Formula & Space group & System & Theory & Calculated band gap [eV] \\
\hline
NaLi$_2$AcP$_2$ & P-3m1 & -4.5% biaxial strain parallel to (0001) & HISS+SOC & 1.37 \\